{"compound": "H6 Mn1 Na1 Zr1", "space_group": "F-43m, No. 216", "method": "r2SCAN", "computed bandgap energy [eV]": 1.9}
{"compound": "Ca1 Na1 O10 P1 Si1 Ti2", "space_group": "C2, No. 5", "method": "r2SCAN", "V/N [A^3/atom]": 11}
{"compound": "In1 K2 Na1 P2", "space_group": "Ibam, No. 72", "method": "r2SCAN, of the electrons alone, at long wavelengths", "birefringence Δn": 0.374}
{"compound": "As4 Pd4 Zr3", "space_group": "P-43m, No. 215", "method": "HSE06", "computed bandgap energy [eV]": 0.9}
{"compound": "Li1 Zn2", "space_group": "P6/mmm, No. 191", "method": "r2SCAN", "enthalpy of formation [eV per atom]": -0.2}
{"compound": "C2 Co1 Yb1", "space_group": "Amm2, No. 38", "method": "r2SCAN", "highest magnetic moment on any atom [Bohr magnetons]": 0.50, "μ_0M [T]": 0.23, "absolute spin polarisation at the Fermi level [%]": 39, "energy by which FM order is favored over the best competing order [meV per magnetic atom]": 6}
{"compound": "Se1 Zn1", "lab value": "density 5.27 g/cm³ (zincblende)", "method": "r2SCAN+rVV10", "density [g cm⁻³]": 5.33, "decomposition energy (negative if stable) [meV per atom]": -494}
{"compound": "ordered K0.75Na0.25Cl", "space_group": "Pm-3m, No. 221", "method": "r2SCAN", "electronic dielectric constant": 2.28, "lowest optic-mode frequency ω_opt,min [1/cm]": 15, "highest phonon frequency at Γ with the non-analytical term correction [1/cm]": 225, "frequency ω for in-phase motion of sodium and its periodic copies [1/cm]": 81}
{"compound": "Br2 Zn1", "space_group": "I-42d, No. 122", "method": "r2SCAN", "magnetic moment per atom [Bohr magnetons per atom]": 0.0}
{"compound": "La1 Ni4 P4 Sr1", "space_group": "Cmmm, No. 65", "method": "PBEsol, at 300 K with vibrations", "finite-temperature volume V at room temperature (DFT-PBEsol, vibrations included) [A^3/atom]": 15.16}
{"compound": "RbAgTe", "space_group": "P63/mmc", "method": "DD-RSH-CAM with spin-orbit coupling", "computed bandgap energy [eV]": 1.7}
{"compound": "PbAs3", "space_group": "R-3m", "method": "r2SCAN+rVV10", "enthalpy of formation [eV per atom]": 0.0}
{"compound": "Al4 Ni1 Yb1", "space_group": "Cmcm, No. 63", "method": "phonons alone in r2SCAN, at 300 K", "electron λ_mfp (300 K, r2SCAN) [nm]": 17.8}
{"compound": "cubic DyH2", "method": "r2SCAN", "frequency of the highest optical mode at q = 0 neglecting LO–TO splitting [1/cm]": 1150, "lowest optic-mode frequency ω_opt,min [1/cm]": 923, "frequency ω for in-phase motion of hydrogen and its periodic copies [1/cm]": 1040}
{"compound": "H3 Pr1", "space_group": "I4/mmm, No. 139", "method": "r2SCAN", "n-type N_v*K* at 600 K and a carrier density of 10²⁰ cm⁻³": 9.5, "Fermi surface complexity factor at 600 K for a hole concentration of 10²⁰ cm⁻³": 2.8, "n-type power factor along the best axis relative to the polycrystalline average": 1.52}
{"compound": "O3 P1 Sc3", "space_group": "P6_3/mmc, No. 194", "method": "r2SCAN", "density [g cm⁻³]": 3.63, "decomposition energy (negative if stable) [meV per atom]": 151, "cohesive energy of the solid [eV per atom]": 6.52}